{"compound": "AgH₄Te", "space_group": "C2/m", "method": "r²SCAN+rVV10", "in-plane effective electron mass m*e,∥ [m0]": 0.82, "electron effective mass for density of states calculations [m0]": 1.6, "NC (300 K) [per cm³]": 5.1e+19, "energy difference between the first and second conduction bands [eV]": 0.90, "hole effective mass mh* [m0]": 0.42, "effective hole mass in the layer plane [m0]": 0.29}